DFT results

With DFT-r2SCAN, we obtain for orthorhombic Sc3Pt4Ge4 (Immm, no. 71) an absorption cross section per unit volume of a small sphere in water from 400 to 700 nm of 11 μm²/μm³ and an absorption cross section per unit volume of a small sphere in water from 700 to 1350 nm of 3.5 μm²/μm³.